DFT results

Task: estimate the r2SCAN shifted to the HSE06 gap result for TaK$_5$O$_4$Cl$_2$ in No. 38.
Answer: direct absorption edge (α = 1 μm⁻¹) 5.90 eV, computed offset of the absorption onset above the band gap 0.63 eV, direct absorption edge (α = 10 μm⁻¹) 7.16 eV, 589 nm absorption coefficient due to k-conserving transitions 0.00 per μm and theoretical maximum power conversion efficiency of a 0.5 μm thick solar cell from direct absorption 0.0 %

Q: What does r2SCAN+rVV10 shifted to the HSE06 gap give for CsHBrCl in No. 46?
A: The direct absorption edge (α = 1 μm⁻¹) is 6.02 eV, the computed offset of the absorption onset above the band gap is 0.16 eV, the direct absorption edge (α = 10 μm⁻¹) is 6.77 eV, the 589 nm absorption coefficient due to k-conserving transitions is 0.00 per μm and the theoretical maximum power conversion efficiency of a 0.5 μm thick solar cell from direct absorption is 0.0 %.

Task: estimate the r2SCAN+rVV10 shifted to the HSE06 gap result for CdAgCsCl$_4$ in No. 11.
Answer: direct absorption edge (α = 1 μm⁻¹) 4.51 eV, computed offset of the absorption onset above the band gap 0.67 eV, direct absorption edge (α = 10 μm⁻¹) 5.58 eV, 589 nm absorption coefficient due to k-conserving transitions 0.00 per μm and theoretical maximum power conversion efficiency of a 0.5 μm thick solar cell from direct absorption 0.0 %

Task: estimate the r2SCAN shifted to the HSE06 gap result for KBS$_2$O$_8$ in No. 130.
Answer: direct absorption edge (α = 1 μm⁻¹) 9.67 eV, computed offset of the absorption onset above the band gap 1.13 eV, direct absorption edge (α = 10 μm⁻¹) 10.03 eV, 589 nm absorption coefficient due to k-conserving transitions 0.00 per μm and theoretical maximum power conversion efficiency of a 0.5 μm thick solar cell from direct absorption 0.0 %

Task: estimate the r2SCAN+U shifted to the HSE06 gap result for Mn$_3$ZnCaSi$_5$O$_{15}$ in No. 2.
Answer: direct absorption edge (α = 1 μm⁻¹) 5.56 eV, computed offset of the absorption onset above the band gap 1.22 eV, direct absorption edge (α = 10 μm⁻¹) 6.93 eV, 589 nm absorption coefficient due to k-conserving transitions 0.00 per μm and theoretical maximum power conversion efficiency of a 0.5 μm thick solar cell from direct absorption 0.0 %

Task: estimate the r2SCAN+rVV10 shifted to the HSE06 gap result for C$_{17}$H$_{14}$BrFO$_2$S in No. 2.
Answer: direct absorption edge (α = 1 μm⁻¹) 4.35 eV, computed offset of the absorption onset above the band gap 0.10 eV, direct absorption edge (α = 10 μm⁻¹) 4.44 eV, 589 nm absorption coefficient due to k-conserving transitions 0.00 per μm and theoretical maximum power conversion efficiency of a 0.5 μm thick solar cell from direct absorption 0.0 %

Q: What does r2SCAN shifted to the HSE06 gap give for CsSbS$_2$O$_8$ in No. 19?
A: The direct absorption edge (α = 1 μm⁻¹) is 5.68 eV, the computed offset of the absorption onset above the band gap is 0.02 eV, the direct absorption edge (α = 10 μm⁻¹) is 6.04 eV, the 589 nm absorption coefficient due to k-conserving transitions is 0.00 per μm and the theoretical maximum power conversion efficiency of a 0.5 μm thick solar cell from direct absorption is 0.0 %.

Task: estimate the r2SCAN shifted to the HSE06 gap result for Ca$_3$N$_2$ (calcium nitride) in No. 164.
Answer: direct absorption edge (α = 1 μm⁻¹) 2.98 eV, computed offset of the absorption onset above the band gap 0.16 eV, direct absorption edge (α = 10 μm⁻¹) 3.10 eV, 589 nm absorption coefficient due to k-conserving transitions 0.00 per μm and theoretical maximum power conversion efficiency of a 0.5 μm thick solar cell from direct absorption 4.6 %